DFT results

RPBE ΔSCF on r2SCAN+rVV10 geometries gives the pristine IrO2 (110) facet (remark: its lab check passed, but had no case like this; the thin slab distorts; its calibration, in a metal, may not carry over) a bulk Ir 4f7/2 core-level BE (interior component, zero at the Fermi level, one-line calibration to experiment) of 61.86 eV.

transition-state theory on optB88-vdW//r2SCAN+rVV10 gives bis(2,4-dimethylpentadienyl)ruthenium adsorbed on a full inhibitor layer of acetylacetone (enol) (bound by Hacac → C5H7O2* + ½ H2; 2.5 per nm²) on clean (0001) facet of Ru (1.57 nm² supercell) (remark: not checked against measurements; with estimated vibrations) an Arrhenius Ea for molecular desorption at 250 °C of 0.89 eV, a 150 °C rate constant for desorption as the intact molecule, as log10(k/s⁻¹) of 8.3, a 250 °C rate constant for desorption as the intact molecule, as log10(k/s⁻¹) of 10.3 and a 350 °C rate constant for desorption as the intact molecule, as log10(k/s⁻¹) of 11.7.

LAK + Boltzmann transport with a constant relaxation time gives Cu2TlS2 (space group I4/mmm) (r2SCAN-relaxed structure) (remark: the same calculation in r2SCAN missed its lab check on Hall coefficients for a constant mean free path; so anisotropic that a polycrystal's value can lie far from the mean) a 295 K ordinary Hall coeff. (low field, B along a, − for electrons, + for holes) of 2.08 ×10⁻¹⁰ m³/C, an initial slope dρ_H/dB of the ordinary Hall resistivity at 295 K for B ∥ c (negative if electron-like) of 2.43 ×10⁻¹⁰ m³/C and an orientationally averaged weak-field ordinary Hall coefficient at 295 K of 2.20 ×10⁻¹⁰ m³/C.

hybrid DFT (HSE06) predicts that Co on the Hf site (CoHf) in HZO (space group Pc) (spin magnetic moments of 5 and 4 μB in charge states 0 and -1, respectively) (remark: the same atoms are lower as another defect; such values missed their lab check) has an E(q = 0, Req of q = -1) − E(q = 0, Req of q = 0) of 1.01 eV, a HR factor, q = 0, starting at the q = -1 geometry of 29, an effective phonon energy at charge 0, 0/-1 configuration coordinate of 28 meV, an E(q = -1, Req of q = 0) − E(q = -1, Req of q = -1) of 1.20 eV, a HR factor, q = -1, starting at the q = 0 geometry of 33 and an effective phonon energy at charge -1, 0/-1 configuration coordinate of 31 meV.

B2GP-PLYP-D3(BJ)//ωB97X-D3(BJ) predicts that the gas-phase electron-impact dissociative ionization e + SnF4(AsH3) → SnF4⁺ + AsH3 + 2e (remark: not checked against measurements) has a thermochemical onset at 0 K of 14.75 eV.

DFT (PBEsol) predicts that the Σ = 11 (113) symmetrical tilt boundary about [1-10] in f.c.c. rhodium (remark: the same calculation in r2SCAN missed its lab check) has a GB energy of 0.570 J/m^2.

r2SCAN+rVV10 gives the surface obtained by adsorbing 6.0 HF per nm² on bare a-InGaZnO4 (1.16 nm² surface cell) (remark: a rebuilt layer, which a real surface needn't reach; from a provisional projection; one patch of a glass that a learned potential made) a mean ICOHP of the intact In–O back bonds before modification, for surface In bonded to 1 F of the added atoms of -4.11 eV and a mean ICOHP of remaining indium–oxygen back bonds after the modification at surface In attached to 1 added F of -4.02 eV.

PBEsol ΔSCF on r2SCAN+rVV10 geometries predicts that a surface C atom (bonded to 6 Ti; 2.2 Å below the surface's top heavy atom; one of 13 alike) of pristine TiC (100) facet (remark: its lab check passed, but had no case like this) has a C 1s core-level binding energy (CLBE, Fermi-level reference, aligned to one measured peak) of 282.06 eV and a ΔBE(C 1s) vs. the substrate peak of -0.02 eV.

B2GP-PLYP-D3(BJ)//ωB97X-D3(BJ) gives gaseous MoCl2(NMe2) (name: dichloro(dimethylamido)molybdenum) (remark: not checked against measurements) an EA_vert of 0.84 eV and an EA_ad of 1.21 eV.

r2SCAN with HSE06 band edges + a polaron self-interaction correction predicts that Ga on the Zr site (GaZr) in zirconium silicate (space group I41/amd) (remark: a charge may not be stable; such peaks were too low in GaN; this method missed its lab check on levels) has a photoluminescence peak energy for radiative recombination of a conduction-band electron with the defect in charge state 0 of 4.07 eV.

DFT (r2SCAN) gives W on Al's site at the antiphase boundary on (110) in RuAl (space group Pm-3m) (with a shift of 1/2[1-11], after sliding sideways from the ideal structure) a tungsten Bader net charge at the nearest site to the fault plane of 0.67 e, a nearest-neighbour distance of W at the site closest to the fault plane of 2.536 Å, a nearest-neighbor distance of W far from the fault of 2.593 Å and a V_rel (far from the fault) of 3.4 Å^3.

ωB97M-V/SMD//B3LYP-D4 with no outer waters gives the aqueous species Hf(C6H6O7)(H2O)5²⁺ (dodecahedral, singlet, ligand bound by 1 alcohol OH and 2 carboxyl O, protonated at carboxyl O and coordinated alcohol O; ligand, in any protonation state: citrate) a net atomic charge of hafnium from intrinsic atomic orbitals of 1.80 e, an intrinsic atomic orbital charge on the citrate ligand of -0.96 e, a mean IAO charge of the aqua ligands of 0.23 e and an IAO charge on the most positive H of 0.455 e.

r2SCAN ΔSCF on r2SCAN+rVV10 geometries predicts that a C atom (bonded to H, O and 2 C) of intact adsorbed AlMe2(OiPr) on SiO2(101) (α-cristobalite, single SiOH: 4.9 nm⁻²) (areal coverage of 0.61 per square nanometer) (remark: its lab check passed, but had no case like this) has a C 1s BE (vs. E_vac of the adsorbate-free surface, one-point calibration to experiment) of 291.79 eV.

PBEsol on rescaled r2SCAN geometries gives an excess fluorine atom in a-Ti37Al27C36 (average over simulation cells, zero-point energy not included) (remark: not checked against measurements; a cell of the glass isn't fully settled; the glass itself settled at a site, which makes this unsure; a site's energy may be too low, if the glass itself settled; a most stable site has a host atom moved to another place, and a lower one may have been missed; for H in metallic glasses such barriers are mostly above the measured ones; a learned potential made the glass) an Ea,diff of 1.47 eV.

optB88-vdW//rev-vdW-DF2 gives Al(C2H5)(acac) adsorbed on Al-terminated θ-CuAl2(001) (acac: acetylacetonate) (remark: the same calculation in rev-vdW-DF2 missed its lab check) an E_f (vs. Al(s), CH4(g), H2O(g), H2(g)) of 2.63 eV.

DFT (r2SCAN) predicts that platinum dialuminide (space group Fm-3m) (CaF2 prototype, tensile axis ∥ [110], all other σij = 0) has a lowest normal-mode frequency of a small supercell at tensile strain ε = 12.5% (centre-of-mass translations omitted, negative for an unstable mode) of 1.02 THz and a lowest normal-mode frequency of a small supercell at tensile strain ε = 17.5% (centre-of-mass translations omitted, negative for an unstable mode) of -0.58 THz.